Simulation summary

r²SCAN run on Al6 As3 Ga1 P4 (space group Imm2, No. 44) finished: a = 3.935 angstrom, b-axis lattice constant = 27.54 angstrom, lattice constant c = 5.555 angstrom
r²SCAN run on Cu9 Pd2 Rh1 (space group P4/mmm, No. 123), zinc-for-palladium substitution (ZnPd), 1 in 8 finished: a = 3.651 angstrom, lattice constant c = 11.04 angstrom, mean dopant-site bond length (CN = 12) = 2.569 angstrom, volume change per atom = -0.346 %